Calculated properties

polar Pca2₁ phase of HfO2 with 6.25 cat.% Lu and compensating vacancies on 1.56% of O sites, (111) film at 0% biaxial strain, one quasi-random Hf30Lu2O63 cell, uniform polarization reversal with the polar and spacer layers swapping roles by r2SCAN+rVV10 => volume per cation site (at the transition state) 33.25 Å³, theoretical band gap (at the transition state) 4.29 eV
vacancy-compensated Y-doped zinc-blende ZnO (Y on 8.33% and vacancies on 4.17% of cation sites), stress-free, one quasi-random Zn42Y4O48 cell by r2SCAN+rVV10 => volume per cation site 23.44 Å³
layered hexagonal GaN alloyed with Mg and Si (16.7% and 16.7% of the cation sublattice, respectively), flat layers imposed, clamped to the wurtzite phase's (0001) plane at +2% biaxial strain, one quasi-random Ga32Mg8Si8N48 cell by r2SCAN+rVV10 => volume per cation site 21.33 Å³, c/a ratio 1.464, mean in-plane stress (positive if tensile) -9.3 GPa
tetragonal (P42/nmc) Hf0.5Zr0.5O2 with Pr on 18.8% of the cation sites and compensating vacancies on 4.69% of the O sites, stress-free, one quasi-random Hf13Zr13Pr6O61 cell by r2SCAN+rVV10 (remark: the tetragonal cell is distorted, and is tetragonal only on average; nearer to cubic than to tetragonal) => volume per cation site 34.79 Å³
layered hexagonal (held flat) GaN with Lu on 33.3% of the cation sites, clamped to the wurtzite phase's (0001) plane at +3% biaxial strain, one quasi-random Ga32Lu16N48 cell by r2SCAN+rVV10 => volume per cation site 24.70 Å³, c/a ratio 1.379, mean in-plane stress (positive if tensile) -4.7 GPa
non-polar orthorhombic (Pbcn) HfO2 with Sc on 6.25% of the cation sites and W on 3.12% of the cation sites, stress-free, one quasi-random Hf29Sc2WO64 cell by r2SCAN+rVV10 => volume per cation site 36.30 Å³
polar orthorhombic (Pca21) Hf0.5Zr0.5O2 with Sr on 6.25% of the cation sites and compensating vacancies on 3.12% of the O sites, (001) film at 0% biaxial strain, one quasi-random Hf15Zr15Sr2O62 cell, uniform polarization reversal with oxygen crossing the cation planes, through Pbcm by r2SCAN+rVV10 => volume per cation site (at the transition state) 33.47 Å³, theoretical band gap (at the transition state) 3.97 eV
polar orthorhombic (Pca21) HfO2 with Mg on 3.12% of the cation sites, compensating vacancies on 1.56% of the O sites and uncompensated vacancies on 1.56% of the O sites, stress-free, one quasi-random Hf31MgO62 cell by r2SCAN+rVV10 => volume per cation site 33.00 Å³, mean polar displacement of the anions from their fluorite sites 0.277 Å
layered hexagonal (held flat) AlN with Ga on 16.7% of the cation sites and La on 16.7% of the cation sites, stress-free, one quasi-random Al32Ga8La8N48 cell by r2SCAN+rVV10 => volume per cation site 23.44 Å³, c/a ratio 1.317
AlN (wurtzite), Sr content 8.33% and Si content 8.33% of cation sites, stress-free, one quasi-random Al40Sr4Si4N48 cell, uniform polarization reversal through the layered hexagonal structure by r2SCAN+rVV10 => volume per cation site (at the transition state) 20.81 Å³, c/a ratio (at the transition state) 1.266, theoretical band gap (at the transition state) 3.12 eV
polar orthorhombic (Pca21) HfO2 with Sc on 6.25% of the cation sites and H on 3.12% of the anion sites, stress-free, one quasi-random Hf30Sc2O62H2 cell, uniform polarization reversal through the tetragonal structure by r2SCAN+rVV10 => volume per cation site (at the transition state) 32.99 Å³, theoretical band gap (at the transition state) 4.92 eV
polar Pca2₁ phase of ZrO2 with 12.5 cat.% Sc and compensating vacancies on 3.12% of O sites, (001) film at +2% biaxial strain, one quasi-random Zr28Sc4O62 cell, uniform polarization reversal with the polar and spacer layers swapping roles by r2SCAN+rVV10 (remark: the polar phase is strongly distorted) => volume per cation site (at the transition state) 34.76 Å³, theoretical band gap (at the transition state) 4.17 eV
polar Pca2₁ phase of Hf0.75Zr0.25O2 with 3.12 cat.% Mg and compensating vacancies on 1.56% of O sites, stress-free, one quasi-random Hf23Zr8MgO63 cell, uniform polarization reversal with the polar and spacer layers swapping roles by r2SCAN+rVV10 (remark: another path to the same state is lower) => volume per cation site (at the transition state) 35.44 Å³, theoretical band gap (at the transition state) 4.21 eV
GaN (wurtzite), Li content 12.5% and P content 12.5% of cation sites, stress-free, one quasi-random Ga36Li6P6N48 cell, lowest unconstrained path found for polarization reversal in 48 formula units by r2SCAN+rVV10 => volume per cation site (at the transition state) 22.42 Å³, c/a ratio (at the transition state) 1.633, theoretical band gap (at the transition state) 0.60 eV
yttrium- and fluorine-doped Hf0.5Zr0.5O2 in the nonpolar Pbcn o-phase (3.12% of cation sites and 1.56% of anion sites, respectively), stress-free, one quasi-random Zr16Hf15YO63F cell by r2SCAN+rVV10 => volume per cation site 36.76 Å³
Ba-substituted Pbca Hf0.5Zr0.5O2 (antipolar orthorhombic), Ba/(all cations) = 3.12%, compensating O vacancy site fraction = 1.56%, clamped to the polar phase's (111) plane at -1% biaxial strain, in its own lowest orientation, one quasi-random Zr16Hf15BaO63 cell by r2SCAN+rVV10 => volume per cation site 33.39 Å³, mean in-plane stress (positive if tensile) -2.4 GPa
AlN (wurtzite), Mg content 12.5% and W content 4.17% of cation sites, stress-free, one quasi-random Al40Mg6W2N48 cell, uniform polarization reversal through the layered hexagonal structure by r2SCAN+rVV10 => volume per cation site (at the transition state) 20.38 Å³, c/a ratio (at the transition state) 1.309, theoretical band gap (at the transition state) 1.17 eV
Hf0.5Zr0.5O2 in space group Pca2₁ (No. 29), (101) film at +3% biaxial strain, one quasi-random Hf16Zr16O64 cell, uniform polarization reversal with the polar and spacer layers swapping roles by r2SCAN+rVV10 (remark: the band's highest image may be no saddle; another path to the same state is lower) => volume per cation site (at the transition state) 36.61 Å³, theoretical band gap (at the transition state) 5.07 eV
polar Pca2₁ phase of Hf0.5Zr0.5O2 with 12.5 cat.% Gd and compensating vacancies on 3.12% of O sites, (111) film at +2% biaxial strain, one quasi-random Hf14Zr14Gd4O62 cell, lowest unconstrained path found for polarization reversal in 32 formula units by r2SCAN+rVV10 (remark: the polar phase is strongly distorted; 4f levels left out) => volume per cation site (at the transition state) 35.03 Å³, theoretical band gap (at the transition state) 3.81 eV
polar Pca2₁ phase of HfO2 with 6.25 cat.% Sc and compensating vacancies on 1.56% of O sites, (001) film at 0% biaxial strain, one quasi-random Hf30Sc2O63 cell, uniform polarization reversal through the tetragonal structure by r2SCAN+rVV10 => volume per cation site (at the transition state) 33.12 Å³, theoretical band gap (at the transition state) 4.52 eV
polar Pca2₁ phase of ZrO2 with 6.25 cat.% Pr and compensating vacancies on 1.56% of O sites, stress-free, one quasi-random Zr30Pr2O63 cell, lowest unconstrained path found for polarization reversal in 32 formula units by r2SCAN+rVV10 (remark: 4f levels left out) => volume per cation site (at the transition state) 34.56 Å³, theoretical band gap (at the transition state) 4.01 eV
wurtzite-type Al0.75Sc0.25N with charge-balanced vacancy concentrations of 2.08% on the cation sublattice and 2.08% on the N sublattice, stress-free, one quasi-random Al35Sc12N47 cell, uniform polarization reversal through the layered hexagonal structure by r2SCAN+rVV10 => volume per cation site (at the transition state) 21.37 Å³, c/a ratio (at the transition state) 1.285, theoretical band gap (at the transition state) 1.65 eV
Ba-W co-doped Pbcn Hf0.5Zr0.5O2 (3.12 cat.% Ba, 3.12 cat.% W), stress-free, one quasi-random Hf15Zr15BaWO64 cell by r2SCAN+rVV10 => volume per cation site 36.49 Å³
polar Pca2₁ phase of Hf0.25Zr0.75O2 with 6.25 cat.% Sc and compensating vacancies on 1.56% of O sites, stress-free, one quasi-random Zr23Hf7Sc2O63 cell, uniform polarization reversal with the polar and spacer layers swapping roles by r2SCAN+rVV10 => volume per cation site (at the transition state) 33.71 Å³, theoretical band gap (at the transition state) 4.33 eV